Simulation summary

With r2SCAN, we obtain for a Ga atom (bonded to 4 O; 3.88 Å from the defect) at an O vacancy (charge 0; the missing O was bonded to 1 In and 2 Zn; nearest metals In at 1.7 Å, Zn at 1.7 Å, Zn at 2.9 Å, Ga at 3.1 Å and Ga at 3.3 Å) in amorphous InGaZnO4 with a low mass density of 5.24 g cm⁻³ (remark: such values missed their lab check; a learned potential made the glass) a quadrupole interaction constant C_Q of the ⁷¹Ga nucleus of 27.6 MHz and an asymmetry parameter of the nuclear quadrupole interaction of 0.21.